Simulation summary

## Ru (ruthenium) (#194), (0001) cleavage through a layer of substitutional Au on Ru sites, 3.95 Au per nm² or 1 per 4 primitive cells of the plane, neutral cell, cut between atomic planes 2.13 Å apart
r2SCAN+rVV10 on r2SCAN geometries results
remark: not checked against measurements
relaxed W_sep (total for the two surfaces): 5.45 J m⁻²

## MoC (molybdenum monocarbide) (#187), cleavage along the (10-10) plane, WC-type structure, cut between atomic planes 1.68 Å apart, with C outermost on one side and Mo on the other
RPBE on rescaled r2SCAN geometries results
remark: not checked against measurements
relaxed W_sep (1×1 cell, total for the two surfaces): 5.62 J m⁻²
ideal work of separation W_sep to create two unrelaxed surfaces: 6.69 J m⁻²
rigid-block cohesive strength estimated at the separation of maximum traction in r2SCAN: 53.1 GPa

## ZnTe (zinc telluride) (#216), cleavage along the (100) plane, cut between atomic planes 1.53 Å apart, with Zn outermost on one side and Te on the other
HSE06 on r2SCAN geometries results
remark: not checked against measurements; the clean faces are a reconstruction, which may need heat to form; may depend on the slab's thickness
relaxed W_sep (1×1 cell, total for the two surfaces): 2.55 J m⁻²

## Rh (rhodium) (#225), (111) cleavage through a layer of substitutional Fe on Rh sites, 4.0 Fe per nm² or 1 per 4 primitive cells of the plane, neutral cell, cut between atomic planes 2.19 Å apart
DFT (r2SCAN) results
remark: not checked against measurements; r2SCAN probably overstates the clean faces' magnetism
relaxed W_sep (total for the two surfaces): 4.54 J m⁻²

## Os (osmium) (#194), cleavage along the (0001) plane, cut between atomic planes 2.16 Å apart
r2SCAN+rVV10 on r2SCAN geometries results
remark: not checked against measurements
relaxed W_sep (1×1 cell, total for the two surfaces): 7.31 J m⁻²
ideal work of separation W_sep to create two unrelaxed surfaces: 7.55 J m⁻²
rigid-block cohesive strength estimated at the separation of maximum traction in r2SCAN: 51.5 GPa

## Ir (iridium) (#225), (111) cleavage through a layer of substitutional Si on Ir sites, 3.91 Si per nm² or 1 per 4 primitive cells of the plane, neutral cell, cut between atomic planes 2.22 Å apart
PBEsol on rescaled r2SCAN geometries results
remark: not checked against measurements
relaxed W_sep (total for the two surfaces): 4.93 J m⁻²

## Co (cobalt) (#194), (0001) cleavage through a layer of substitutional Hf on Co sites, 4.78 Hf per nm² or 1 per 4 primitive cells of the plane, neutral cell, cut between atomic planes 1.98 Å apart
r2SCAN on rescaled PBEsol geometries results
remark: not checked against measurements
relaxed W_sep (total for the two surfaces): 3.84 J m⁻²

## ZrN (zirconium nitride) (#225), cleavage along the (111) plane, cut between atomic planes 1.32 Å apart, with N outermost on one side and Zr on the other
PBEsol on rescaled r2SCAN geometries results
remark: not checked against measurements; may be of another magnetic state
relaxed W_sep (1×1 cell, total for the two surfaces): 6.50 J m⁻²
ideal work of separation W_sep to create two unrelaxed surfaces: 9.72 J m⁻²
rigid-block cohesive strength estimated at the separation of maximum traction in r2SCAN: 56.6 GPa

## TaN (tantalum nitride) (#189), cleavage along the (10-10) plane, ε-phase structure, cut between atomic planes 1.50 Å apart, with Ta and N outermost on one side and Ta on the other
r2SCAN+rVV10 on r2SCAN geometries results
remark: not checked against measurements; r2SCAN probably overstates the clean faces' magnetism; may depend on the slab's thickness
relaxed W_sep (1×1 cell, total for the two surfaces): 7.19 J m⁻²

## ZrB2 (P6/mmm), cleavage on the (11-20) plane, AlB2-type structure, cut between atomic planes 1.58 Å apart, with Zr and B outermost on both sides
PBEsol on rescaled r2SCAN geometries results
remark: not checked against measurements
relaxed W_sep (1×1 cell, total for the two surfaces): 7.65 J m⁻²
ideal work of separation W_sep to create two unrelaxed surfaces: 7.99 J m⁻²
rigid-block cohesive strength estimated at the separation of maximum traction in r2SCAN: 58.6 GPa

## Cu (copper) (#225), (100) cleavage through a layer of substitutional Hf on Cu sites, 3.92 Hf per nm² or 1 per 4 primitive cells of the plane, neutral cell, cut between atomic planes 1.79 Å apart
r2SCAN+rVV10 on r2SCAN geometries results
remark: not checked against measurements
relaxed W_sep (total for the two surfaces): 4.00 J m⁻²

## Ti2N (P42/mnm), cleavage on the (101) plane, anti-rutile-type structure, cut between atomic planes 1.05 Å apart, with Ti outermost on both sides
RPBE on rescaled r2SCAN geometries results
remark: not checked against measurements
relaxed W_sep (1×1 cell, total for the two surfaces): 4.44 J m⁻²
ideal work of separation W_sep to create two unrelaxed surfaces: 4.85 J m⁻²
rigid-block cohesive strength estimated at the separation of maximum traction in r2SCAN: 33.2 GPa